First-principles data

Task: estimate the r2SCAN result for TaNb3As2P2 in Pmm2, orthorhombic (+1.2% uniaxial strain parallel to [001]).
Answer: calculated band gap 0.00 eV